DFT results

r2SCAN+rVV10 gives ScF$_{3}$(100) on DyCl$_{3}$(001) a W$_{sep}$ of 0.747 J m-2, a shortest film–substrate distance of 2.18 Å and an interface dipole potential step ΔV of -0.0655 eV. r2SCAN+rVV10 predicts that P6/mmm NbB2(0001) on Cmcm CaSO4(001) (remark: this method failed a lab check: work of separation) has a W$_{sep}$ of 0.728 J m-2. r2SCAN+rVV10 gives Cu(111) on cubic GeTe(100) (remark: this method failed a lab check: work of separation) a W$_{sep}$ of 1.59 J m-2. r2SCAN+rVV10 predicts that Pnma NiSi(111) on P4/nmm NaMgAs(001) (remark: this method failed a lab check: work of separation) has a W$_{sep}$ of 0.943 J m-2. r2SCAN+rVV10 gives Nb(100) on PbS(100) (remark: this method failed a lab check: work of separation) a W$_{sep}$ of 2.56 J m-2. r2SCAN+rVV10 gives V$_{3}$Sb(110) on Ti$_{3}$InN(110) a W$_{sep}$ of 4.65 J m-2, a shortest film–substrate distance of 2.21 Å and a contact potential difference Φ(V$_{3}$Sb) − Φ(Ti$_{3}$InN) of 0.344 eV. r2SCAN+rVV10 predicts that PbS(111) on Sb$_{2}$Te$_{3}$(0001) has a W$_{sep}$ of 0.324 J m-2, a shortest film–substrate distance of 3.48 Å and an interface dipole potential step ΔV of -0.245 eV. r2SCAN+rVV10 predicts that Ag(110) on Nb$_{3}$Se$_{4}$(10$\bar{1}$0) has a W$_{sep}$ of 1.17 J m-2, a shortest film–substrate distance of 2.56 Å and a contact potential difference Φ(Ag) − Φ(Nb$_{3}$Se$_{4}$) of 0.634 eV. r2SCAN+rVV10 gives GdInO$_{3}$(10$\bar{1}$0) on HfSiO$_{4}$(100) a W$_{sep}$ of 1.65 J m-2, a shortest film–substrate distance of 1.97 Å and an interface dipole potential step ΔV of -1.91 eV. r2SCAN+rVV10 gives P63/mcm Y5Ge3(0001) on Fm-3m Au(111) a W$_{sep}$ of 3.07 J m-2, a shortest film–substrate distance of 2.63 Å and a contact potential difference Φ(Y$_{5}$Ge$_{3}$) − Φ(Au) of -2.79 eV. r2SCAN+rVV10 predicts that I4/mmm Sr4As2O(001) on Pm-3m BaZrO3(100) has a W$_{sep}$ of 0.902 J m-2, a shortest film–substrate distance of 2.53 Å and an interface dipole potential step ΔV of 0.648 eV. r2SCAN+rVV10 gives SiS$_{2}$(010) on CsPbCl$_{3}$(100) a W$_{sep}$ of 0.225 J m-2, a shortest film–substrate distance of 3.58 Å and an interface dipole potential step ΔV of 0.188 eV. r2SCAN+rVV10 gives HoRh(100) on cubic TaN(100) a W$_{sep}$ of 2.94 J m-2, a shortest film–substrate distance of 2.13 Å and a contact potential difference Φ(HoRh) − Φ(TaN) of 1.01 eV. r2SCAN+rVV10 predicts that SrMg$_{2}$Bi$_{2}$(10$\bar{1}$1) on CaBr$_{2}$(100), coincidence cell 3 has a W$_{sep}$ of 0.357 J m-2, a shortest film–substrate distance of 2.57 Å and an interface dipole potential step ΔV of -0.956 eV. r2SCAN+rVV10 gives SrTiO$_{3}$(100) on cubic ZnS(100), coincidence cell 2 a W$_{sep}$ of 1.14 J m-2, a shortest film–substrate distance of 1.94 Å and an interface dipole potential step ΔV of -0.150 eV. r2SCAN+rVV10 gives PtSn$_{2}$(110) on Cu(110), coincidence cell 3 a W$_{sep}$ of 2.26 J m-2, a shortest film–substrate distance of 2.60 Å and a contact potential difference Φ(PtSn$_{2}$) − Φ(Cu) of -0.206 eV. r2SCAN+rVV10 gives Im-3m Ta(110) on I4/mmm La2BiO2(103) a W$_{sep}$ of 2.14 J m-2, a shortest film–substrate distance of 2.00 Å and a contact potential difference Φ(Ta) − Φ(La$_{2}$BiO$_{2}$) of 1.48 eV. r2SCAN+rVV10 gives Nd(0001) on Bi$_{2}$GeTe$_{4}$(0001) (remark: this method failed a lab check: work of separation) a W$_{sep}$ of 1.75 J m-2. r2SCAN+rVV10 predicts that I4/mmm Y2BiO2(101) on P6322 Ni3N(10-11), fit 3 has a W$_{sep}$ of 2.21 J m-2, a shortest film–substrate distance of 1.90 Å and a contact potential difference Φ(Y$_{2}$BiO$_{2}$) − Φ(Ni$_{3}$N) of -0.989 eV. r2SCAN+rVV10 predicts that Cu$_{2}$ZnGeTe$_{4}$(001) on InAs(100) has a W$_{sep}$ of 1.41 J m-2 and a shortest film–substrate distance of 2.36 Å. r2SCAN+rVV10 predicts that In(001) on Nb$_{3}$Te(100) has a W$_{sep}$ of 2.39 J m-2, a shortest film–substrate distance of 2.86 Å and a contact potential difference Φ(In) − Φ(Nb$_{3}$Te) of 0.332 eV. r2SCAN+rVV10 gives F-43m ScNiSb(110) on Fd-3m La2Hf2O7(110) a W$_{sep}$ of 0.967 J m-2, a shortest film–substrate distance of 2.00 Å and an interface dipole potential step ΔV of 1.34 eV. r2SCAN+rVV10 predicts that P4132 Nb3Al2C(100) on Fm-3m Cu(100) has a W$_{sep}$ of 3.34 J m-2, a shortest film–substrate distance of 2.00 Å and a contact potential difference Φ(Nb$_{3}$Al$_{2}$C) − Φ(Cu) of -0.696 eV. r2SCAN+rVV10 gives Sc$_{2}$O$_{3}$(110) on B(11$\bar{2}$0) a W$_{sep}$ of 2.59 J m-2, a shortest film–substrate distance of 1.44 Å and an interface dipole potential step ΔV of -1.77 eV.